{"compound": "CoSnPb", "space_group": "#46", "method": "PET-OMat-S (machine-learned potential)", "remark": "doubtful: the cell and its end members may not have kept one structure", "energy of mixing from CoSn2 and CoPb2 in the I4/mcm structure [meV/atom]": 32.38}